{"compound": "Co₂B", "system": "(101)-oriented film, about 8 Å thick, with C for the outermost B", "method": "optB88-vdW", "vacuum work function [eV]": 4.54}
{"compound": "(100)-oriented ordered Zr₀.₅Ti₀.₅Si surface", "space_group": "#31", "system": "7.4 Å film", "method": "DFT (LDA)", "vacuum work function [eV]": 3.98}
{"compound": "TiTaSi4", "space_group": "Amm2", "system": "(010) surface, 5.3 Å film", "method": "DFT-r2SCAN", "vacuum work function [eV]": 4.68}
{"compound": "(110)-oriented B1 InN surface", "system": "9.8 Å film", "method": "DFT-PBE", "vacuum work function [eV]": 4.50}
{"compound": "Fe3Co", "space_group": "Cmmm", "system": "(010) surface, 4.0 Å film", "method": "DFT-PBE", "vacuum work function [eV]": 3.71}
{"compound": "(100)-oriented FeNiB₂ surface", "space_group": "#31", "system": "9.2 Å film", "method": "DFT-PBE", "remark": "doubtful", "vacuum work function [eV]": 5.20}
{"compound": "(101̄0)-oriented YAl₂N₃ surface", "space_group": "#164", "system": "10.8 Å film", "method": "DFT-PBEsol", "vacuum work function [eV]": 3.88}
{"compound": "(110)-oriented MnCoPd₂ surface", "space_group": "#47", "system": "8.9 Å film", "method": "revPBE", "vacuum work function [eV]": 4.52}
{"compound": "ordered Ba₀.₅Sr₀.₅", "system": "(010)-oriented film, about 13 Å thick ({110} on the underlying cubic axes), with Ca for the outermost Ba", "method": "DFT-PBE", "vacuum work function [eV]": 2.51}
{"compound": "Fe₃Ni₂", "system": "(001)-oriented film, about 13 Å thick ({100} on the underlying tetragonal axes), with Pd for the outermost Ni", "method": "r²SCAN+rVV10", "vacuum work function [eV]": 4.54}
{"compound": "NbAs", "space_group": "I41md", "system": "(100) surface, 5.2 Å film", "method": "rev-vdW-DF2", "vacuum work function [eV]": 4.60}
{"compound": "(110)-oriented ordered Ti₀.₅Zr₀.₅N surface", "space_group": "#123", "system": "11.0 Å film", "method": "optB88-vdW", "vacuum work function [eV]": 2.73}
{"compound": "Heusler TiCo2Sn", "space_group": "Fm-3m", "system": "(110) surface, 8.5 Å film", "method": "DFT (LDA)", "remark": "doubtful", "vacuum work function [eV]": 4.54}
{"compound": "NbN", "system": "(101̄0)-oriented film, about 10 Å thick, with Hf for the outermost Nb", "method": "DFT-HSE06", "remark": "doubtful: this k-mesh is coarse for a metal", "vacuum work function [eV]": 3.78}
{"compound": "(101̄0)-oriented NiAs-type CrSb surface", "system": "10.4 Å film", "method": "DFT-r2SCAN", "vacuum work function [eV]": 5.09}
{"compound": "(112̄0)-oriented C₃Si₅ surface", "space_group": "#160", "system": "7.9 Å film", "method": "WC", "vacuum work function [eV]": 4.69}
{"compound": "MoRu3", "space_group": "P63/mmc", "system": "(0001) surface, 8.6 Å film", "method": "DFT-PBE", "vacuum work function [eV]": 4.68}
{"compound": "CaPd₂As₂", "system": "(100)-oriented film, about 9 Å thick (on the ordered crystal's own axes), with Sb for the outermost As", "method": "DFT (LDA)", "vacuum work function [eV]": 4.46}
{"compound": "(010)-oriented TaMo surface", "space_group": "#65", "system": "14.0 Å film", "method": "DFT-PBEsol", "vacuum work function [eV]": 4.74}
{"compound": "TiS", "space_group": "P63/mmc", "system": "(10-10) surface, 11.0 Å film", "method": "DFT (LDA)", "vacuum work function [eV]": 4.25}
{"compound": "HfSeTe", "space_group": "#156", "system": "2D slab, 1 layer", "method": "DFT-PBE", "vacuum work function [eV]": 4.73}
{"compound": "(101̄0)-oriented Pt₂Si surface", "space_group": "#189", "system": "16.9 Å film", "method": "DFT-PBEsol", "vacuum work function [eV]": 5.21, "measured": "Pt2Si (I4/mmm): work function 5.6 eV (approximate mid-value of reported values)"}
{"compound": "NbNi3", "space_group": "Pmmn", "system": "(100) surface, 6.3 Å film", "method": "DFT-PBEsol", "vacuum work function [eV]": 4.80}
{"compound": "(100)-oriented Hf₅ZrN₆ surface", "space_group": "#12", "system": "9.7 Å film", "method": "DFT-r2SCAN", "vacuum work function [eV]": 3.52}
{"compound": "ordered SnS₀.₂₅Se₁.₇₅", "system": "neutral vacancy on the Sn sublattice (V_Sn) (site 4 of 4) in a sheet, 36-atom cell", "method": "DFT-PBE", "remark": "doubtful", "vacuum work function [eV]": 5.99}
{"compound": "(100)-oriented WTiO₄ surface", "space_group": "#119", "system": "3.9 Å film", "method": "DFT-PBE", "vacuum work function [eV]": 4.03}
{"compound": "(001)-oriented FeB surface", "space_group": "#63", "system": "4.4 Å film", "method": "DFT-PBEsol", "vacuum work function [eV]": 5.08, "measured": "FeB (Pnma): work function 3.6 eV"}
{"compound": "(112̄0)-oriented CoRu surface", "space_group": "#166", "system": "5.2 Å film", "method": "DFT (LDA)", "vacuum work function [eV]": 4.55}
{"compound": "(112̄0)-oriented PbSiGe₂ surface", "space_group": "#156", "system": "8.5 Å film", "method": "r²SCAN+SOC", "vacuum work function [eV]": 4.31}
{"compound": "(112̄0)-oriented ordered PbS₀.₅Se₀.₅ surface", "space_group": "#166", "system": "6.5 Å film", "method": "rev-vdW-DF2", "vacuum work function [eV]": 4.35}
{"compound": "(100)-oriented SrSnP surface", "space_group": "#129", "system": "4.3 Å film", "method": "DFT-r2SCAN", "vacuum work function [eV]": 3.42}
{"compound": "(010)-oriented ordered YAlGe₀.₅Si₀.₅ surface", "space_group": "#38", "system": "4.0 Å film", "method": "DFT-PBEsol", "vacuum work function [eV]": 3.67}